DFT results

At the r2SCAN+rVV10 level, SiH(NMe2)3 adsorbed on fluorinated bixbyite Y2O3(111), with 3.1 bridging F per nm² (coverage 0.52 per nm², intact) shows a deformation energy of the surface of 1.15 eV, a deformation energy of the adsorbate of 3.98 eV, an interaction energy of the deformed adsorbate and surface of -6.54 eV and a nonlocal dispersion term of the adsorption energy of -0.70 eV.
According to r2SCAN+rVV10, clean monoclinic HfO₂(001) substrate after NF₃ adsorption (adsorbed without dissociation, 0.95/nm²) (remark: the surface is metastable, as it has a lower form; at best metastable, as a reacted form is lower in r2SCAN+rVV10) has a deformation energy of the surface of 0.05 eV, a deformation energy of the adsorbate of 0.19 eV, an interaction energy of the deformed adsorbate and surface of -0.75 eV, a nonlocal dispersion term of the adsorption energy of -0.21 eV, a zero-point energy change on adsorption of 0.02 eV and a highest harmonic wavenumber of the adsorbate of 1058 cm-1.
According to r2SCAN+rVV10, O₃ on clean RuO₂(110) (adsorbed without dissociation, 0.85/nm²) (remark: the slab's magnetism is unchecked; the slab's magnetism is probably much exaggerated; at best metastable, as a reacted form is lower in r2SCAN+rVV10) has a deformation energy of the surface of 0.53 eV, a deformation energy of the adsorbate of 0.84 eV, an interaction energy of the deformed adsorbate and surface of -4.40 eV, a nonlocal dispersion term of the adsorption energy of -0.29 eV, a zero-point energy change on adsorption of 0.02 eV and a highest harmonic wavenumber of the adsorbate of 838 cm-1.
At the r2SCAN+rVV10 level, octafluorocyclobutane adsorbed on bare InP(110) (adsorbed without dissociation, 0.68/nm²) shows a deformation energy of the surface of 0.01 eV, a deformation energy of the adsorbate of 0.02 eV, an interaction energy of the deformed adsorbate and surface of -0.50 eV and a nonlocal dispersion term of the adsorption energy of -0.32 eV.
At the r2SCAN+rVV10 level, O₃ adsorbed on Ge(100)-(2×1) with one SH and one H per dimer, all SH on the same side of the row (adsorbed without dissociation, 0.78/nm²) (remark: at best metastable, as a reacted form is lower in r2SCAN+rVV10; a bond of the surface opens) shows a deformation energy of the surface of 2.42 eV, a deformation energy of the adsorbate of 1.33 eV, an interaction energy of the deformed adsorbate and surface of -5.04 eV, a nonlocal dispersion term of the adsorption energy of -0.24 eV, a zero-point energy change on adsorption of 0.03 eV and a highest harmonic wavenumber of the adsorbate of 898 cm-1.
At the r2SCAN+rVV10 level, Si2H6 adsorbed on GaN(0001), with OH on three in four of the top Ga atoms and H2O on the rest (coverage 0.95 per nm², intact) (remark: the slab has an unscreened polarization field; the surface is metastable, as it has a lower form) shows a deformation energy of the surface of 0.02 eV, a deformation energy of the adsorbate of 0.05 eV, an interaction energy of the deformed adsorbate and surface of -0.39 eV and a nonlocal dispersion term of the adsorption energy of -0.22 eV.
At the r2SCAN+rVV10 level, adsorbed WCl₅ on Si(111):CH₃ with every surface Si site bearing one CH₃ (adsorbed without dissociation, 0.87/nm²) (remark: the gap nearly closes, so it's sensitive to the cell and method) shows a deformation energy of the surface of 0.01 eV, a deformation energy of the adsorbate of 0.03 eV, an interaction energy of the deformed adsorbate and surface of -0.63 eV, a nonlocal dispersion term of the adsorption energy of -0.28 eV, a zero-point energy change on adsorption of 0.01 eV and a highest harmonic wavenumber of the adsorbate of 423 cm-1.
According to r2SCAN+rVV10, CF₂ adsorbed on AlN(0001) with 3/4 ML F (three F per four top Al atoms) (adsorbed without dissociation, 1.00/nm²) (remark: the slab has an unscreened polarization field; at best metastable, as a reacted form is lower in r2SCAN+rVV10; a bond of the surface opens) has a deformation energy of the surface of 0.48 eV, a deformation energy of the adsorbate of 0.12 eV, an interaction energy of the deformed adsorbate and surface of -2.38 eV, a nonlocal dispersion term of the adsorption energy of -0.17 eV, a zero-point energy change on adsorption of 0.10 eV and a highest harmonic wavenumber of the adsorbate of 1390 cm-1.
According to r2SCAN+rVV10, fluorinated m-ZrO₂(-111) (18.0 F/nm²) with adsorbed TaCl₅ (adsorbed without dissociation, 0.75/nm²) (remark: the surface is metastable, as it has a lower form; a bond of the surface opens) has a deformation energy of the surface of 1.34 eV, a deformation energy of the adsorbate of 0.89 eV, an interaction energy of the deformed adsorbate and surface of -3.24 eV, a nonlocal dispersion term of the adsorption energy of -0.57 eV, a zero-point energy change on adsorption of 0.03 eV and a highest harmonic wavenumber of the adsorbate of 481 cm-1.
At the r2SCAN+rVV10 level, CH₄ adsorbate on As–S-paired GaAs(100)-(2×2) (adsorbed without dissociation, 0.78/nm²) shows a deformation energy of the surface of 0.00 eV, a deformation energy of the adsorbate of 0.00 eV, an interaction energy of the deformed adsorbate and surface of -0.20 eV, a nonlocal dispersion term of the adsorption energy of -0.13 eV, a zero-point energy change on adsorption of 0.02 eV and a highest harmonic wavenumber of the adsorbate of 3148 cm-1.
According to r2SCAN+rVV10, ZnEt2 adsorbed on bare rutile GeO2(110) (coverage 0.93 per nm², intact) (remark: at best metastable, as a reacted form is lower in r2SCAN+rVV10) has a deformation energy of the surface of 0.23 eV, a deformation energy of the adsorbate of 0.26 eV, an interaction energy of the deformed adsorbate and surface of -1.68 eV and a nonlocal dispersion term of the adsorption energy of -0.51 eV.